Computed values

compound, case, functional, remark, harmonic vibrational frequency [cm⁻¹]
"SiO₂(101) (α-cristobalite, 4.9 single silanols/nm²)", "band of the Si-O stretch of OH bonded to Hf and Si (one mode per cell) at the reacting site after the step O-HfCl2(OH)* + H2O → O-HfCl(OH)2* + HCl (earlier: HfCl4 binds at O-H and loses Cl as HCl, then H2O replaces the grafted group's Cl with OH, releasing HCl), 1.6 nm² supercell", PBEsol, such values missed their lab check in r2SCAN+rVV10; the product may have lower forms, 822